First-principles data

formula & symmetry & theory & remark & result \\
\hline
InGaS2 & I4/mcm & PET-OMat-S (machine-learned potential) & - & ΔE$_{f}$ -0.58 eV atom⁻¹ \\
NiAgCu2 & I-4m2 & vdW-DF & - & volume per atom 14.0 A^3/atom \\
ordered Rb0.5Li0.5I & Cmcm, #63 & BEEF-vdW & doubtful & hole effective mass (harmonic mean over directions) 1.095 mₑ \\
rhombohedral NaO$_{2}$Y & #160 & HSE06+BSE & - & refractive index at 589 nm including excitonic effects 1.994 \\